gas-phase dissociative ionization e⁻ + Ni(OH)(Me-amd) → Ni(Me-amd) + OH⁺ + 2 e⁻, Me-amd: N,N'-dimethylacetamidinato / PBE0-D3(BJ)//ωB97X-D3(BJ) (remark: not checked against measurements) / 0 K thermochemical limit for the reaction 16.84 eV